With HSE06-D3(BJ)//r2SCAN+rVV10, we obtain for the reaction Sn-O-H* + AlMe3 → Sn-O-AlMe2* + CH4 (next cycle's ligand exchange; following O-H* + SnCl4 → O-SnCl3* + HCl and then O-SnCl3* + H2O → O-SnCl2(OH)* + HCl and then O-SnCl2(OH)* + H2O → O-SnCl(OH)2* + HCl and then O-SnCl(OH)2* + H2O → O-Sn(OH)3* + HCl; the grafted Sn is bonded to one O and one OH of the surface) on (101)-oriented alpha-cristobalite SiO2 with a silanol number of 4.9 OH/nm2 (all single silanols) (simulation cell of area 1.63 nm²) (remark: the starting surface has a lower form) a lowest unoccupied orbital energy of the slab on the vacuum scale after the step, once any gaseous product has left of -2.70 eV.
Calculations on the reaction O-H* + Si2Cl6 → O-Si(SiCl3)Cl2* + HCl (first ligand exchange; SiCl3 = trichlorosilyl) on Si(100)-2×1 saturated with coadsorbed OH and H (one pair per dimer, all OH on one side of the row) (simulation cell of area 1.18 nm²) with r2SCAN+rVV10 (remark: its k-points omit Γ, so the gap may be too wide) yield a lowest unoccupied orbital energy of the slab on the vacuum scale after the step, once any gaseous product has left of -3.63 eV.
With r2SCAN+rVV10, we obtain for the etch step (*Ge)GeCl3 + HF(g) → *GeH + GeCl3F(g) (HF breaking the last Ge-Ge back bond) on Ge(111), with one H on each top Ge atom (1.25 nm² cell) (remark: its k-points omit Γ, so the gap may be too wide) a bottom of the slab's unoccupied states relative to vacuum at the end of the step, with any evolved gas removed of -3.20 eV.
Calculations on the etch step (*Ge)(*Si)SiF2 + HF(g) + H2O(g) → (*Ge)SiF3 + *SiH + H2O(g) (HF breaking the Si-Si back bond, with H2O as the proton's relay; once the site has reacted with 1 HF) on H-covered Si0.5Ge0.5(100) surface (2×1, 1 H on each dimer atom) (at the Si initially bonded to F at 1.60 and 1.61 Å, Si at 2.35 Å and Ge at 2.39 Å, breaking its 2.35 Å bond, 1.22 nm² cell) with r2SCAN+rVV10 (remark: its k-points omit Γ, so the gap may be too wide; one random arrangement of the alloy) yield a bottom of the slab's unoccupied states relative to vacuum at the end of the step, with any evolved gas removed of -3.53 eV.